Simulation summary

DFT (PBEsol) run on tetragonal ordered ZnSe₀.₂Te₀.₈ (space group I4̄) finished: lattice constant a = 9.458 angstrom, c = 5.981 angstrom, crystallographic density D_x = 5.688 g/cm3, average nearest-neighbor distance ⟨d_NN⟩ = 2.540 angstrom
rVV10 run on hexagonal BN (boron nitride) (space group P6₃/mmc) finished: lattice constant a = 2.516 angstrom, crystallographic density D_x = 2.248 g/cm3, average nearest-neighbor distance ⟨d_NN⟩ = 1.452 angstrom, shortest B nearest-neighbour distance = 1.452 angstrom, maximum first-shell B–neighbour separation r_max = 1.452 angstrom; vs lab value: a = 2.504, c = 6.6 Å (hexagonal, graphite-type), density = 2.27 g/cm³ (hexagonal, ceramic, sintered)
DFT (PBEsol) run on CoNiAl2 (space group P2/m) finished: lattice constant a = 4.165 angstrom, unit-cell parameter b = 2.695 angstrom, c = 4.658 angstrom, crystallographic density D_x = 5.873 g/cm3, average nearest-neighbor distance ⟨d_NN⟩ = 2.479 angstrom, cell angle beta (conventional cell) = 111.9 °
r2SCAN+D3(BJ) run on orthorhombic ReNb₂WS₈ (space group Pmm2), -3% biaxial strain parallel to (001) finished: lattice constant a = 3.128 angstrom, unit-cell parameter b = 11.86 angstrom, c = 5.646 angstrom, crystallographic density D_x = 6.442 g/cm3, average nearest-neighbor distance ⟨d_NN⟩ = 2.399 angstrom, shortest W nearest-neighbour distance = 2.393 angstrom